{"formula": "KPbVO4", "sg": "Pnma", "xc": "r2SCAN", "electron occupation of the 3p subshell per potassium atom": 6.0, "mean energy of the filled potassium 3p states measured from the valence band edge [eV]": -11.78, "electron occupation of the 6s subshell per lead atom": 1.8, "mean energy of the filled lead 6s states measured from the valence band edge [eV]": -5.16, "electron occupation of the 6p subshell per lead atom": 0.9, "mean energy of the filled lead 6p states measured from the valence band edge [eV]": -2.97}
{"formula": "Sc8CoZn3", "sg": "P63mc", "xc": "r2SCAN", "E_f [eV per atom]": -0.26}
{"formula": "KCuPO4", "sg": "Cmce", "xc": "r2SCAN+U", "maximum integrated spin magnetization within an atomic sphere [μ_B]": 0.69, "splitting between spin-up and spin-down bands averaged over the top 1 eV of filled states [eV]": 0.035, "avg. spin splitting (CBM to CBM + 1 eV) [eV]": 0.026, "energy by which the best altermagnetic configuration is favored over the best non-altermagnetic one [meV per magnetic atom]": 0.0}
{"formula": "MgIr2Al", "sg": "P4/mmm", "xc": "r2SCAN", "electron occupation of the 5d subshell per iridium atom": 8.4, "iridium 5d band centre (filled states only, Fermi level at zero) [eV]": -2.55, "electron occupation of the 3p subshell per aluminum atom": 2.3, "aluminum 3p band centre (filled states only, Fermi level at zero) [eV]": -4.29}
{"formula": "Ag2UBr6", "sg": "R-3", "xc": "r2SCAN+U", "m*_DOS (electrons) [mₑ]": 14, "effective conduction band density of states (300 K) [cm⁻³]": 1.3e+21, "spacing of the two lowest conduction bands in the spin channel of the CBM [eV]": 0.00, "energy of the opposite-spin conduction band minimum above the CBM [eV]": 1.03, "effective mass of a hole (m*h) [mₑ]": 3.6, "density of states effective mass of holes [mₑ]": 5.8}
{"formula": "RbNaUCl6", "sg": "P-31c", "xc": "r2SCAN+U", "mean Bader basin volume V_Bader of Rb [Å^3]": 29.8, "mean Bader basin volume V_Bader of Na [Å^3]": 9.4, "mean Bader basin volume V_Bader of U [Å^3]": 19.1, "mean Bader basin volume V_Bader of Cl [Å^3]": 37.0}
{"formula": "CrPdPt4", "sg": "Pmmm", "xc": "r2SCAN", "magnitude of the Cr spin magnetic moment with spin-orbit coupling [μ_B]": 3.00}
{"formula": "AgZnGa2", "sg": "C2/c", "xc": "r2SCAN", "⟨q_Bader⟩(Ag) [e]": -0.23, "⟨q_Bader⟩(Zn) [e]": 0.11, "⟨q_Bader⟩(Ga) [e]": 0.06}
{"formula": "Na2CeBr6", "sg": "P-31c", "xc": "HSE06", "calculated direct gap Eg^dir [eV]": 2.66, "calculated Eg^SOC [eV]": 2.45, "calculated smallest same-k valence-to-conduction gap with SOC [eV]": 2.45}
{"formula": "Rb2Li14Pd3O14", "sg": "Immm", "xc": "r2SCAN", "E_f [eV per atom]": -1.62}
{"formula": "AcZnAsO", "sg": "P4/nmm", "xc": "r2SCAN", "conduction-band effective mass [mₑ]": 0.24}
{"formula": "MnSc3S6", "sg": "R3", "xc": "r2SCAN", "mean Bader basin volume V_Bader of Mn [Å^3]": 10.4, "mean Bader basin volume V_Bader of Sc [Å^3]": 10.1, "mean Bader basin volume V_Bader of S [Å^3]": 27.1}